RPA@PBEsol//r2SCAN+rVV10 gives ZnEt2 adsorbed on fluorinated monoclinic HfO2(-111), with 18.3 F per nm² (molecularly adsorbed at 0.76 per nm²) (remark: not checked against measurements; the surface is metastable, as it has a lower form; a bond of the surface opens) an E_ads (negative for stable adsorption) of -0.45 eV.
HSE06 (partly with r2SCAN force constants) + T-matrix and Boltzmann transport gives oxygen at the phosphorus position (O_P) in c-BP (charge state -1, off-center O, free-carrier scattering neglected) (remark: the same calculation in r2SCAN missed its lab check on dopants that give free carriers; from a small supercell, whose images affect the defect strongly) a lattice heat conductivity for 1 × 10¹⁷ defects per cubic centimetre at room temperature of 532 W m⁻¹ K⁻¹, a lattice thermal conductivity at room temperature for a defect concentration of 1 × 10¹⁸ cm⁻³ of 500 W m⁻¹ K⁻¹, a κ_lat(300 K) at a defect concentration of 1×10¹⁹ cm⁻³ of 358 W m⁻¹ K⁻¹, a phononic thermal conductivity at room temperature with 1 × 10²⁰ defects per cubic centimeter of 158 W m⁻¹ K⁻¹ and a κL at room temperature with 1 × 10²¹ defects/cm³ of 52.9 W m⁻¹ K⁻¹.
PBEsol gives Li on Ag's site in Ag (space group Fm-3m) (remark: this method missed its lab check) a relaxation volume ΔV_rel of -2.1 Å3, a biaxial strain coefficient of the formation energy, (111) plane, tensile strain positive of 18 meV/% and a strain coefficient of the formation energy for uniaxial stress along [100], tension positive of 2 meV/%.
HSE06-D3(BJ)//r2SCAN+rVV10 predicts that the reaction Hf-N-H* + AlMe3 → Hf-N-AlMe2* + CH4 (next cycle's ligand exchange; following N-H* + HfCl4 → N-HfCl3* + HCl and then N-HfCl3* + NH3 → N-HfCl2(NH2)* + HCl and then N-HfCl2(NH2)* + NH3 → N-HfCl(NH2)2* + HCl and then N-HfCl(NH2)2* + NH3 → N-Hf(NH2)3* + HCl; the grafted Hf is bonded to one N and two NH2 of the surface) on β-Si3N4(0001) surface with 6.0 NH2/nm² and 6.0 NH/nm² (surface supercell of 1.50 nm²) (remark: not checked against measurements) has a ΔE_ads before reaction (negative if bound) of -1.96 eV, a net reaction energy including product desorption, from separated reactants to separated products of -2.31 eV, a reaction energy ΔE, separated reactants → separated products, at the most favorable site found of -2.48 eV, a product-complex energy relative to the separated reactants (products adsorbed, not yet desorbed) of -2.47 eV and a ΔE_des of the gaseous product of 0.17 eV.
LAK ΔSCF on r2SCAN geometries gives a metal with a share of the trapped electrons at an O vacancy (charge 0) in non-crystalline In–Ga–Zn oxide with [In]:[Ga]:[Zn] = 1:3:6 (remark: not checked against measurements; a learned potential made the glass; some sites include a lasting rearrangement of the glass) an average Zn 2p chemical shift at 8 zinc sites from the mean zinc binding energy in the defect-free film of 0.12 eV, a Zn 2p BE shift vs. the defect-free film's Zn mean (lowest of 8 Zn sites) of -0.21 eV, a Zn 2p BE shift vs. the defect-free film's Zn mean (highest of 8 sites occupied by Zn) of 0.33 eV and a dispersion (1 s.d.) of zinc 2p core-level shifts among the 8 such sites occupied by zinc of 0.21 eV.
CCSD(T)//ωB97X-D3(BJ) gives dissociative electron ionisation of an isolated ZrF(NH2) molecule into Zr(NH2)⁺, atomic fluorine and 2 outgoing electrons (remark: not checked against measurements; a ground state's spin is unsure) a reaction threshold energy from thermochemistry at 0 K of 12.77 eV.
r2SCAN predicts that interstitial oxygen in the asymmetric Σ75 52.2° grain boundary (3 -4 0)/(2 -11 10) of body-centred cubic molybdenum (site ranked 104 of 142 by stability with a machine-learned interatomic potential (1 = most stable), 0.67 solute atoms/nm²) has a nearest-neighbor O-Mo distance (shortest) of 1.99 Å, a QTAIM (Bader) atomic charge of the O solute of -1.25 e and a Voronoi cell volume of the O solute of 10.5 Å3.
PBE0-D3(BJ)//ωB97X-D3(BJ) gives an intermediate of the gas-phase ligand exchange RhCp(CO)2 + AlCl3 → RhCl(CO)2 + AlCpCl2 (singlet, with both the old and the new bonds) (remark: not checked against measurements) an enthalpy relative to the separated reactants at 298 K of -33.2 kJ mol⁻¹.